r2SCAN meta-GGA predicts that CuPt-ordered InAs₀.₅Sb₀.₅ has an average volume per atom of 31.9 A^3/atom. DFT (PBE) gives a 2D slab of MoReS₄ (biaxial strain ε_∥ = -2.4%) a D(E) averaged from about 0.2 eV below to about 0.2 eV above E_F of 0.470 states/eV per atom, a ΔE vs. the undeformed cell of 12.69 meV per atom and an average in-plane stress σ_2D (+ tensile, − compressive) of -3.000 N/m. DFT-LDA predicts that ordered InTe₀.₅S₀.₅ in Fmmm, No. 69 (remark: doubtful: it includes the strain energy of another functional's geometry) has an E_form of -0.31 eV/atom. DFT (PBEsol) gives AgCuMn₂Sb₂ in P4̄m2, No. 115 (under biaxial strain of +0.75% in the (001) plane) a strain along the (001) plane normal of -0.664 %.